According to DD-PBE0 on HSE06 geometries, Ni replacing La in hexagonal La2O3 (spin-1/2 center with charge -2 and roughly C1 symmetry) has a net spin on all the La atoms of -0.01 electrons, a net spin on all the Ni atoms of 0.96 electrons and a net spin on all the O atoms of 0.05 electrons.